DFT results

Calculations on Al2WO6 (P321, no. 150) with r2SCAN+U yield a bulk modulus of 223 GPa.